Computed values

MoCuAl4 in P4/mmm, #123 by DFT-PBEsol => bulk modulus 107 GPa